Calculated properties

1. AgSbO2 [Pma2]: rev-vdW-DF2 hole mass (harmonic mean over directions) 1.682 m_e, median energy of the optical transitions 4.706 eV